| Crystal | Space group | Method | Result |
|---|---|---|---|
| InY3O | Pm-3m, cubic | phonons alone in PBEsol, at 300 K | 300 K mean free path of conduction electrons 7.0 nm |
| Ca2Te3O8 | C2/c, monoclinic | HSE06 hybrid DFT | E_f -1.8 eV atom⁻¹ |